Computed values

the gas-phase dissociative electron attachment e⁻ + InCl3(NH3) → InCl2(NH3)⁻ + Cl; CCSD(T)//ωB97X-D3(BJ) (remark: not checked against measurements); thermochemical threshold energy at 0 K 1.29 eV